Computed values

According to HSE, B on Si's site with added H near the interface of SiO2 on Si(001) (7.8 Å into the Si from interface 1) (remark: one site in one model; not checked against measurements) has a H binding energy at fixed charge state q = -1 (free-atom reference, positive = bound) of 0.98 eV, a H detachment energy to a free atom (electron chemical potential at the Si valence band top, positive if bound) of 2.32 eV, an energy required to remove H as a free atom with EF at the center of the Si bandgap of 1.76 eV and a dissociation energy to release a free H atom with the Fermi level at the CBM of Si (positive if bound) of 1.19 eV.